DFT results

With DFT (r2SCAN), we obtain for monoclinic Hg4ZnBeTeSe5 in No. 8 a volume of 26.8 Å³/atom.